Calculated properties

PBEsol run on rhombohedral ZnCd₂MgTe₄ (R3m, no. 160) finished: energy of formation = -0.5 eV/atom
r2SCAN+D3(BJ) run on triclinic SnZn₂GePAs₃ (P1, no. 1) finished: energy of formation = -0.2 eV/atom
TM run on rhombohedral Ag₂TeCl₆ (R3̄, no. 148) (remark: doubtful: it includes the strain energy of another functional's geometry) finished: energy of formation = -0.6 eV/atom
AM05 run on monoclinic In₂ZnCu₂Se₅ (Cm, no. 8) (remark: doubtful: it includes the strain energy of another functional's geometry) finished: energy of formation = -0.4 eV/atom
rMS-RPBEl run on orthorhombic GaInBa₂O₅ (Ima2, no. 46) finished: energy of formation = -2.1 eV/atom
r2SCAN+rVV10 run on orthorhombic NiHfSi₂ (Pmn2₁, no. 31) finished: energy of formation = -0.6 eV/atom
r2SCAN run on MgCdHg2Te4 (Pm) finished: energy of formation = -0.5 eV/atom
SCAN run on cubic AgMoHf₂ (Fm3̄m, no. 225) finished: energy of formation = -0.1 eV/atom
mBEEF run on TaPt (Pmma) finished: energy of formation = -0.7 eV/atom
r2SCAN+SOC run on tetragonal PbCdP₂ (I4̄2d, no. 122) (remark: doubtful: it includes the strain energy of another functional's geometry) finished: energy of formation = 0.0 eV/atom
r2SCAN run on monoclinic Zn₂PtNi₃La₄ (Cm, no. 8) finished: energy of formation = -0.5 eV/atom
SCAN+rVV10 run on monoclinic BeSiBiSb (Cc, no. 9) finished: energy of formation = 0.2 eV/atom
r2SCAN run on CsScS2 (C2/c) finished: energy of formation = -1.9 eV/atom
MS2 run on BaCuZnAl (R3m) finished: energy of formation = -0.2 eV/atom
GAM run on rhombohedral Al₂ScRb₃Sb₃H₃ (R3, no. 146) finished: energy of formation = -0.1 eV/atom
r2SCAN run on monoclinic AgRbCsSb (P2₁/m, no. 11) finished: energy of formation = -0.5 eV/atom